DFT results

Ir2Na [Fd-3m]
functional: HSE06
theoretical band gap: 0.00 eV

Au3Ag2 [C2/m], +2.4% biaxial strain in the (001) plane
functional: r2SCAN
lowest optical phonon at the zone centre (negative if imaginary): 62.05 cm⁻¹

K2Mg2PSb [P4mm], 1:1 superlattice
functional: PET-OMAD-S (machine-learned potential)
energy of formation: -0.61 eV/atom

CoGeSi [F-43m]
functional: LDA
lowest optical phonon at the zone centre (negative if imaginary): 245.6 cm⁻¹

AlNOZn [Pca2_1]
functional: SevenNet-l3i5 (machine-learned potential)
volume: 11.4 Å³/atom

Mo4Ru3W [P4/mmm]
functional: AM05
volume: 14.7 Å³/atom

Sr2CAs2ClBr [Cm]
functional: PBEsol
hole mass (harmonic mean over directions): 0.587 m_e

Sr2Ru4Ge2AsP [Amm2], +2% biaxial strain in the (100) plane
functional: HSEsol+SOC
theoretical band gap: 0.00 eV

Ga5P3Sb2 [R3m]
functional: HSE06
remark: doubtful: it includes the strain energy of another functional's geometry
energy of formation: -0.32 eV/atom

δ-NbNi3
functional: r2SCAN
longest distance from Ni to its first shell of neighbours: 2.688 Å

BaGaInPd [R3m]
functional: PET-MAD-S 1.6 (machine-learned potential)
remark: without LO-TO splitting
top optical phonon: 177 cm-1

LaNiRhY [Amm2]
functional: HSE06
theoretical band gap: 0.00 eV

Cu4Sn [I4/m]
functional: PBEsol
density of states within about 0.2 eV of the Fermi level: 0.258 states/eV per atom

AgAuGa2Se4 [I-4]
functional: HISS
volume: 24.4 Å³/atom

KLiO [Cmce], shear strain of +2.25% between the [100] and [010] directions
functional: r2SCAN
remark: without LO-TO splitting
top optical phonon: 676 cm-1

CuGa2Hf [P4/mmm], in the TaCuGa2 lattice
functional: BLYP
density of states within about 0.2 eV of the Fermi level: 0.324 states/eV per atom
mean Fermi velocity: 6.732 10⁵ m/s